Formula, Space group, Case, Functional, Remark, Result
amorphous InGaZnO4 with 6.9 OH per nm², -, "surface Ga atom (bonded to 4 O; 4.6 Å below the adsorbate-free surface's top heavy atom) beside the adsorbed product of the step O-H* + O-Mg(C5H5)* → (O)2Mg* + CpH (earlier: MgCp2 binds at O-H and loses Cp as CpH), coverage 0.86 per nm²", HSE06 ΔSCF on r2SCAN+rVV10 geometries, "its lab check passed, but had no case like this; one small patch, and a learned potential made the glass; the surface is metastable, as it has a lower form; the product may have lower forms", XPS chemical shift of Ga 2p3/2 from the substrate component 0.10 eV
Cl-loss channel forming Au(PH3)⁻ in DEA to gaseous AuCl(PH3), -, -, ωB97M-V//ωB97X-D3(BJ), not checked against measurements, minimum energy thermochemically required for the reaction at 0 K 3.15 eV
SiMe2(NMe2)2 adsorbed on a free monolayer of MoS2, -, "coverage 0.72 per nm², intact", r2SCAN+rVV10, -, surface deformation energy 0.00 eV; ΔE_def of the adsorbate 0.08 eV; adsorbate-surface interaction energy relative to the deformed fragments -0.62 eV; non-local van der Waals contribution to the adsorption energy -0.47 eV
decomposition of the PH adsorbate to H and P adatoms on iridium (111), -, -, optB88-vdW//rev-vdW-DF2, the same calculation in rev-vdW-DF2 missed its lab check; the saddle is mainly another motion than the bond's breaking, "forward barrier Ea,fwd, referenced to the adsorbed reactant 0.40 eV"
corundum (Al2O3), -, "Ag substitutional on Al, in its lowest form at each charge", HSE06, not checked against measurements, "variation in defect formation energy with Fermi level at the top of the valence band, charge state -2, isotropic volume change of -1.5% 366 meV; variation in defect formation energy with Fermi level at the top of the valence band, charge state -2, isotropic volume change of +1.5% -361 meV; change in defect formation energy at -2% biaxial strain in the (001) plane for charge state -2, with the Fermi level at the VBM 788 meV; change in defect formation energy at +2% biaxial strain in the (001) plane for charge state -2, with the Fermi level at the VBM -1201 meV; formation energy at -1% strain under [100] uniaxial stress relative to the unstrained crystal, charge state -2, energetically most favourable orientation, Fermi level at the valence band maximum 132 meV; formation energy at +1% strain under [100] uniaxial stress relative to the unstrained crystal, charge state -2, energetically most favourable orientation, Fermi level at the valence band maximum -217 meV"
Mo monomer on a monolayer of Ir strained pseudomorphically to Ru(0001), -, -, r2SCAN+rVV10, not checked against measurements; the added element's arrangement is assumed, minimum activation energy for surface diffusion by hopping 0.612 eV
gas-phase dissociative ionization e⁻ + BMe(OMe)2 → BMe(OMe)⁺ + OCH3 + 2 e⁻, -, -, PBE0-D3(BJ)//ωB97X-D3(BJ), not checked against measurements, minimum energy thermochemically required for the reaction at 0 K 11.28 eV
N on O's site in amorphous Ga2O3, -, "Fermi level at the conduction band minimum, against ½N2 and ½O2", HSE06, "a learned potential made the glass; not checked against measurements, and a related check on crystals missed; a single hole may be bound too weakly", "std. dev. of formation energy over sites, q = 0 0.21 eV"
zinc-blende InP, F-43m, "F on P's site, neutral, F relaxed off the site, like an interstitial beside a vacancy, 1e20 defects/cm³", PBEsol (partly with r2SCAN force constants) + T-matrix and Boltzmann transport, "the same calculation in r2SCAN missed its lab check; rough, as an atom is too loosely held to be harmonic", average inverse relaxation time for phonon-defect scattering at 0.5 THz (force-constant change ΔK only) 0.67 ns⁻¹; average inverse relaxation time for phonon-defect scattering at 1 THz (force-constant change ΔK only) 75 ns⁻¹; average inverse relaxation time for phonon-defect scattering at 1.5 THz (force-constant change ΔK only) 69 ns⁻¹; average inverse relaxation time for phonon-defect scattering at 2 THz (force-constant change ΔK only) 71 ns⁻¹; average inverse relaxation time for phonon-defect scattering at 3 THz (force-constant change ΔK only) 180 ns⁻¹
the gas-phase dissociation InBr3(C2H4) → InBr2(C2H4) + Br, -, -, PBE0-D3(BJ)//ωB97X-D3(BJ), not checked against measurements, BDE at 0 K 3.26 eV
N2H4(ads) on Cl-precovered Rh(111) with an Cl areal density of 4.0 × 10^14 cm⁻², -, 1.01 nm² cell, rev-vdW-DF2, -, q_ads (Bader) 0.31 e; adsorption-induced work function shift Δφ -0.98 eV; highest harmonic wavenumber of the adsorbate 3378 cm-1
beta-Si3N4, -, "H interstitial, net spin 0 μB at charge +1 and 1 μB at charge 0, in a metastable form at charge 0", HSE06, one charge is never the lowest (negative U); such energies were too low in their lab check, "vertical defect-to-conduction-band transition energy, initial charge 0 2.31 eV; Eem^vert (h⁺ capture, initial q = 0) 3.46 eV"
hcp Co, P63/mmc, "B migration by the interstitial mechanism, path: the lowest for long-range travel within one plane", PBEsol, the same calculation in RPBE missed its lab check, "ΔVm (> 0 if the migration barrier rises under compression) 1.3 Å³; dE_m/dε for in-plane biaxial strain, (001) plane (ε > 0 in tension) 51 meV/%; minimum strain derivative of the migration barrier over orientations, uniaxial stress along [100] (tensile strain positive) 11 meV/%; highest change in migration barrier per unit tensile strain over all orientations, uniaxial stress along [100] 17 meV/%"
CH3CH adsorbed on Ni-terminated δ-Ni2Si(100) (axes b < a < c), -, -, rev-vdW-DF2, this method missed its lab check, formation energy referenced to gas-phase CH4 and H2 1.52 eV
"indium gallium oxide (amorphous, 1 In per 1 Ga)", -, "O atom (neighbours Ga at 1.84 Å (which has 4 O), In at 2.08 Å (6 O), In at 2.23 Å (7 O), In at 2.37 Å (6 O)), defect-free, quenched sample 4, 1 eV broadening, energy scale calibrated to ZnO's measured peak", r2SCAN with half a core hole, not checked against measurements; a learned potential made the glass, cross section at the 1st of 2 maxima in the O K-edge NEXAFS spectrum 0.85 Mb; σ_abs at O K-edge peak 2 of 2 1.08 Mb
"magnesium- and titanium-codoped wurtzite AlN, with 12.5% and 12.5% of cation sites occupied, respectively", -, "stress-free, one quasi-random Al36Mg6Ti6N48 cell", r2SCAN+rVV10, this method missed its lab check, "ε∞ perpendicular to c 4.76; ε∞,∥ 5.11"